With harmonic transition-state theory on r2SCAN+rVV10//rev-vdW-DF2, we obtain for the reaction O2* → 2 O* on Ir(111) precovered with 7.8 Cl per nm² (1.03 nm² cell) (remark: the same calculation in rev-vdW-DF2 missed its lab check on clean surfaces' barriers; the layer rearranges into a higher form than its reference, and a lower one may exist; the search may have missed a lower arrangement of the layer; any barrier to entering the layer is left out) a log10 of the probability of reaction per impinging gas molecule at 300 °C, provided the layer does not block it of -0.2.

With harmonic transition-state theory on r2SCAN+rVV10//rev-vdW-DF2, we obtain for the dissociation of adsorbed MoCl4 into adsorbed MoCl3 and Cl on Al-precovered Mo(110) (14.3 Al atoms per nm²) (simulation cell of 1.12 nm² in the surface plane) (remark: the same calculation in rev-vdW-DF2 missed its lab check on clean surfaces' barriers; may be too fast, as any rise to the separated fragments isn't counted; further bonds break past the saddle) a log10 of the reaction probability per gas-surface collision at 300 °C of 0.0.

Calculations on the surface reaction (CH3)3CNH2_ads → CH3C(CH2)(CH3)NH2_ads + H_ads on Ru(0001) with 2.9 × 10¹⁴ cm⁻² of preadsorbed PF3 (simulation cell of 1.02 nm² in the surface plane) with harmonic transition-state theory on rev-vdW-DF2 (remark: this method missed its lab check on clean surfaces' barriers; any barrier to entering the layer is left out; may be too fast, as any rise to the separated fragments isn't counted) yield a log10 of the probability of reaction per impinging gas molecule at 300 °C, provided the layer does not block it of 0.0.

With harmonic transition-state theory on optB88-vdW//rev-vdW-DF2, we obtain for the reaction HCOOH* → COOH* + H* on Rh(111) precovered with 1.3 acac per nm² (1.57 nm² cell, acac: acetylacetonate) (remark: the same calculation in rev-vdW-DF2 missed its lab check on clean surfaces' barriers; any barrier to entering the layer is left out) a log10 of the probability of reaction per impinging gas molecule at 300 °C, provided the layer does not block it of -0.9.